DFT results

InGaZnO4 (amorphous, low density, 4.75 g/cm³), In atom (bonded to 4 O; 3.66 Å from the defect) at an O vacancy (charge +2; the missing O was bonded to 1 In, 1 Ga and 2 Zn; nearest metals Zn at 2.0 Å, Ga at 2.1 Å, Zn at 2.1 Å, In at 2.9 Å and Zn at 3.1 Å) by r²SCAN (remark: such values missed their lab check, which had only other elements; a learned potential made the glass) => quadrupole coupling C_Q of ¹¹⁵In -378 MHz, field-gradient asymmetry η 0.66
amorphous-phase In2O3, In atom (bonded to 6 O at 2.12 to 2.28 Å), defect-free, melt-quenched sample 4 by LAK on r2SCAN geometries (remark: such values missed their lab check, which had only other elements; a learned potential made the glass) => quadrupole coupling C_Q of ¹¹⁵In -141 MHz